Simulation summary

ZnGeTeO₆ (P312) was studied in DFT (r2SCAN), where its electronic permittivity by r2SCAN equals 3.89.